Simulation summary

We ran r2SCAN+rVV10 on Ta [Im-3m] (+3.38% shear strain between [001] and [110]) and found that its density of states N(E) averaged over approximately EF ± 0.2 eV is 1.293 states/eV per atom, its average vF is 6.057 10⁵ m/s, its strain energy is 4.578 meV per atom and its stress in shear is 2.402 GPa. When the tantalum niobium vanadium carbide Ta₂Nb₂VC₅ [R3m, #160] ((0001) in-plane biaxial strain of +1.5%, no out-of-plane cell relaxation) is calculated with rMS-RPBEl, the density of states N(E) averaged over approximately EF ± 0.2 eV is 0.381 states/eV per atom. When ordered Al₀.₅Ga₀.₅SbN₂ [I4̄, #82] is calculated with r²SCAN, the density of states N(E) averaged over approximately EF ± 0.2 eV is 0.266 states/eV per atom. We ran HSE06 on Ag8Pb [I4/mmm] (remark: doubtful: the k-mesh, or the interpolation on it, may be too coarse) and found that its density of states N(E) averaged over approximately EF ± 0.2 eV is 0.197 states/eV per atom. When ordered Nb₃Al₀.₅Ga₀.₅ [Pm3̄, #200] (at the lattice parameters of Nb₆AlSn) is calculated with optB86b-vdW, the density of states N(E) averaged over approximately EF ± 0.2 eV is 1.532 states/eV per atom. When the magnesium manganese zinc nitride MgMnZn₂N [P4/mmm, #123] is calculated with OFR2 (remark: not the ground state), the density of states N(E) averaged over approximately EF ± 0.2 eV is 0.380 states/eV per atom, the spin polarisation of the electronic states near the Fermi level is -32.46 % and the largest atomic spin magnetic moment is 2.932 Bohr magnetons. We ran PBEsol on ordered Hf₂.₅Zr₀.₅Rh₂ [P4/mmm, #123] and found that its density of states N(E) averaged over approximately EF ± 0.2 eV is 0.741 states/eV per atom. When ordered Zr₁.₅Ti₀.₅NbGe₂ [Amm2, #38] is calculated with PBEsol, the density of states N(E) averaged over approximately EF ± 0.2 eV is 0.472 states/eV per atom.